Calculated properties

C16H12N2O5 [No. 2] / r2SCAN+rVV10 / formation energy from the elements -0.19 eV atom⁻¹
Ag2AuF3 [No. 12] / r²SCAN / formation energy from the elements -1.00 eV atom⁻¹
Ba3Ir4Ge4 [No. 217] / r²SCAN / formation energy from the elements -0.61 eV atom⁻¹
LaNiSb [No. 109] / r²SCAN / formation energy from the elements -0.95 eV atom⁻¹
SrLa3Ag4 [No. 123] / r²SCAN / formation energy from the elements -0.25 eV atom⁻¹
TaAu2Zn [P4/mmm] / r²SCAN / formation energy from the elements -0.14 eV atom⁻¹
Rh3Pt2Cu [No. 12] / r²SCAN / formation energy from the elements -0.02 eV atom⁻¹
Y4GeBi2Se [No. 10] / r2SCAN+rVV10 / formation energy from the elements -1.36 eV atom⁻¹